DFT results

Calculations on LaMnSbO6 (space group P312) with PBEsol+U yield a highest spin magnetic moment among all atomic sites of 3.036 μ_B. Calculations on CrCo2Ge Heusler alloy with MS2 yield a volume per atom of 11.5 Å3/atom. With LAK, we obtain for ordered Sn0.5Ge0.5GaP2 (space group Fmm2) a mean density of states in a window of roughly ±0.2 eV centred on E_F of 0.239 states/eV per atom. With MS1, we obtain for Ge3Si2C (space group P3m1) (+4.5% shear strain between [11-20] and [0001]) a mean density of states in a window of roughly ±0.2 eV centred on E_F of 0.080 states/eV per atom.